r²SCAN+U+rVV10 run on FeSO4·4H2O in P21/c finished: electron occupation of the 3d subshell per iron atom = 6.2, centroid of the occupied Fe 3d PDOS (E_VBM = 0) = -3.05 eV, electron occupation of the 1s subshell per hydrogen atom = 0.4, centroid of the occupied H 1s PDOS (E_VBM = 0) = -8.83 eV, electron occupation of the 3p subshell per sulfur atom = 1.2, centroid of the occupied S 3p PDOS (E_VBM = 0) = -7.96 eV